Simulation summary

r²SCAN+rVV10 run on Mg2Ga in C2/m (remark: doubtful: it includes the strain energy of another functional's geometry) finished: energy relative to the P6̄2c phase = 83.01 meV/atom